crystal	space group	system	method	remark	result
CdRb₂F₂Cl₂	No. 139	(100) surface, 6.9 Å slab	r²SCAN	-	calculated minimum direct band gap 4.290 eV
trigonal K₂SiH₆	-	(11-20) surface, 7.9 Å slab	HSE06	-	calculated minimum direct band gap 2.241 eV
Ga₂TeS	No. 12	sheet, number of layers: 2	rVV10	-	calculated minimum direct band gap 0.831 eV
HfIn₂Cl₂Br₄	No. 12	(001) surface, 6.0 Å slab	GGA-PBEsol	-	calculated minimum direct band gap 2.967 eV
Cd₂RbCsP₂	No. 164	-	mBEEF	-	calculated minimum direct band gap 0.793 eV
RhBiSe	P213	(001) surface, 12.6 Å film	GGA-PBEsol	doubtful: the gap is so narrow that the bands may be crossed or inverted	calculated minimum direct band gap 0.179 eV
NiPtHf₂Si₂	No. 160	(11-20) surface, 10.4 Å slab	LDA	doubtful: the gap is so narrow that the bands may be crossed or inverted	calculated minimum direct band gap 0.107 eV
Zn₃Mg₂S₄Se	No. 8	(010) surface, 3.9 Å slab	GGA-PBEsol	-	calculated minimum direct band gap 3.025 eV
SnGeBi2Se5	Cm	-	GGA-PBEsol	doubtful: the gap is so narrow that the bands may be crossed or inverted	calculated minimum direct band gap 0.186 eV
LiCsTeCl₆	No. 149	(11-20) surface, 6.6 Å slab	HSE03	-	calculated minimum direct band gap 2.447 eV
ThNa₂P₂	No. 164	-	HSE06	-	calculated minimum direct band gap 2.255 eV
SiSbSe3	R-3	sheet, 2 layers	HSE06+D3	-	calculated minimum direct band gap 1.627 eV; directionally averaged hole effective mass (harmonic mean) 0.747 mₑ